DFT results

Within transition-state theory on rev-vdW-DF2//r2SCAN+rVV10, dichlorobis(cyclopentadienyl)hafnium adsorbed on amorphous SiO2 surface bearing 4.1 OH groups per nm² (1.45 nm² cell) (remark: not checked against measurements; one patch of a glass that a learned potential made; the reference surface relaxed to a lower form; the slab has a lower form) is found to have an Arrhenius E_a for molecular desorption at 250 °C of 1.11 eV, a decadic logarithm of the molecular desorption rate constant in s⁻¹ at 150 °C of 5.1, a decadic logarithm of the molecular desorption rate constant in s⁻¹ at 250 °C of 7.6, a decadic logarithm of the molecular desorption rate constant in s⁻¹ at 350 °C of 9.3 and a decadic logarithm of the molecular desorption rate constant in s⁻¹ at 450 °C of 10.6.